Simulation summary

AuPd [P-6m2]
functional: TM
cell volume per atom: 15.9 Å3/atom

orthorhombic Ti-Mo compound TiMo3 [Immm]
functional: AM05
D(E) averaged from about 0.2 eV below to about 0.2 eV above EF: 0.646 states/eV per atom
average Fermi velocity: 5.201 10⁵ m/s

cubic palladium monogermanide [P2_13]
functional: PBEsol
electrical resistivity at 300 K: 71.5 μΩ·cm
lab value: PdGe (Pnma): resistivity = 13 μΩ cm (grown by annealing Pd film on undoped Ge(001))

orthorhombic titanium platinum lead silicide (Ti3Pt3PbSi2) [Imm2]
functional: PBEsol
cell volume per atom: 17.8 Å3/atom